When NbMo2N3 in P6_322 is calculated with PET-MAD-S 1.6 (machine-learned potential), the aggregate shear-wave velocity VS is 4.329 km s⁻¹ and the Debye temperature derived from elastic moduli is 658.3 K. We ran GGA-PBEsol on Ba4SbI5 in C2/m and found that its aggregate shear-wave velocity VS is 1.082 km s⁻¹ and its Debye temperature derived from elastic moduli is 97.92 K. We ran GGA-PBEsol on Fe13Ir3 in P4/mmm and found that its aggregate shear-wave velocity VS is 2.975 km s⁻¹ and its Debye temperature derived from elastic moduli is 432.6 K. We ran PET-MAD-S 1.6 (machine-learned potential) on Mg4AgAu5InHg in P2/m and found that its aggregate shear-wave velocity VS is 1.337 km s⁻¹ and its Debye temperature derived from elastic moduli is 170.3 K. When Mg2Cd6TeSSe6 in P1 is calculated with MACE-MPA-0 (machine-learned potential), the aggregate shear-wave velocity VS is 1.739 km s⁻¹ and the Debye temperature derived from elastic moduli is 187.6 K. When Pd8Cd5Au3Bi2 in Cm is calculated with MACE-MPA-0 (machine-learned potential), the aggregate shear-wave velocity VS is 1.225 km s⁻¹ and the Debye temperature derived from elastic moduli is 156.4 K. We ran GGA-PBEsol on Al3InO6 in C2/m and found that its aggregate shear-wave velocity VS is 3.869 km s⁻¹ and its Debye temperature derived from elastic moduli is 601.3 K. When Cd4HgTeSSe3 in Pm is calculated with Stillinger-Weber (force field), the aggregate shear-wave velocity VS is 2.092 km s⁻¹ and the Debye temperature derived from elastic moduli is 227.6 K. When Sr2Ni4Mg5Zn in Cmmm is calculated with GGA-PBEsol, the aggregate shear-wave velocity VS is 2.664 km s⁻¹ and the Debye temperature derived from elastic moduli is 328.6 K. We ran SevenNet-0 (machine-learned potential) on SrCa5Sn10 in Amm2 and found that its aggregate shear-wave velocity VS is 1.019 km s⁻¹ and its Debye temperature derived from elastic moduli is 111.7 K. When Mg4Zr3TiO12 in P-1 is calculated with GGA-PBEsol, the aggregate shear-wave velocity VS is 4.448 km s⁻¹ and the Debye temperature derived from elastic moduli is 663.9 K. We ran r²SCAN on TaTi3Cu3 in P6mm and found that its aggregate shear-wave velocity VS is 2.670 km s⁻¹ and its Debye temperature derived from elastic moduli is 364.1 K. We ran GGA-PBEsol on Ba2YInAg2S2Se4 in C2/m and found that its aggregate shear-wave velocity VS is 2.047 km s⁻¹ and its Debye temperature derived from elastic moduli is 233.8 K. When ZrNbIr10 in C2/m is calculated with HSE06, the aggregate shear-wave velocity VS is 3.225 km s⁻¹ and the Debye temperature derived from elastic moduli is 435.2 K. When Zr4CoNiPt2 in Pm is calculated with MACE-MPA-0 (machine-learned potential), the aggregate shear-wave velocity VS is 1.991 km s⁻¹ and the Debye temperature derived from elastic moduli is 254.4 K. When Mo3W5Cr in Imm2 is calculated with PET-OMat-S (machine-learned potential), the aggregate shear-wave velocity VS is 2.917 km s⁻¹ and the Debye temperature derived from elastic moduli is 388.4 K. When La2Sc2HfZrPt4 in C222 is calculated with HSE06, the aggregate shear-wave velocity VS is 1.647 km s⁻¹ and the Debye temperature derived from elastic moduli is 194.7 K. When MgCd2Zn2S5 in Cm is calculated with GGA-PBEsol, the aggregate shear-wave velocity VS is 2.365 km s⁻¹ and the Debye temperature derived from elastic moduli is 282.7 K. We ran GGA-PBEsol on Zn2TeSe in Pmc2_1 and found that its aggregate shear-wave velocity VS is 2.133 km s⁻¹ and its Debye temperature derived from elastic moduli is 242.5 K. When ZrTiV3Ir in R3m is calculated with GGA-PBEsol, the aggregate shear-wave velocity VS is 2.917 km s⁻¹ and the Debye temperature derived from elastic moduli is 392.1 K. When Cu2ZnGeTeSe3 in P1 is calculated with PET-MAD-S 1.6 (machine-learned potential), the aggregate shear-wave velocity VS is 2.140 km s⁻¹ and the Debye temperature derived from elastic moduli is 250.1 K. When Mg3ZnV2O8 in R-3m is calculated with MACE-MPA-0 (machine-learned potential), the aggregate shear-wave velocity VS is 4.051 km s⁻¹ and the Debye temperature derived from elastic moduli is 608.6 K. When Ta2NbMo9 in Immm is calculated with r²SCAN, the aggregate shear-wave velocity VS is 3.116 km s⁻¹ and the Debye temperature derived from elastic moduli is 410.8 K. When V5MoFe4 in P4/mmm is calculated with GGA-PBEsol, the aggregate shear-wave velocity VS is 3.119 km s⁻¹ and the Debye temperature derived from elastic moduli is 456.3 K. When Ti6In6P2N in C2/m is calculated with PET-OMAD-S (machine-learned potential), the aggregate shear-wave velocity VS is 2.705 km s⁻¹ and the Debye temperature derived from elastic moduli is 339.9 K. We ran EAM (force field) on FeCu2Co2Pt4 in Cm and found that its aggregate shear-wave velocity VS is 1.831 km s⁻¹ and its Debye temperature derived from elastic moduli is 264.4 K. We ran r²SCAN on RuSnPb in Ima2 and found that its aggregate shear-wave velocity VS is 2.197 km s⁻¹ and its Debye temperature derived from elastic moduli is 265.9 K. We ran PET-OMat-S (machine-learned potential) on Ca2Li8AsP3 in Pm and found that its aggregate shear-wave velocity VS is 4.187 km s⁻¹ and its Debye temperature derived from elastic moduli is 533.7 K. We ran PET-OMAD-S (machine-learned potential) on La2YSbP in Pmc2_1 and found that its aggregate shear-wave velocity VS is 2.053 km s⁻¹ and its Debye temperature derived from elastic moduli is 226.2 K. When K4Li2AsSb in Amm2 is calculated with GGA-PBEsol, the aggregate shear-wave velocity VS is 1.960 km s⁻¹ and the Debye temperature derived from elastic moduli is 204.1 K. We ran GGA-PBEsol on YBiO4 in P2/c and found that its aggregate shear-wave velocity VS is 2.443 km s⁻¹ and its Debye temperature derived from elastic moduli is 347.5 K. When Cr12SnSi3 in Fm-3 is calculated with MACE-MPA-0 (machine-learned potential), the aggregate shear-wave velocity VS is 4.019 km s⁻¹ and the Debye temperature derived from elastic moduli is 583.6 K.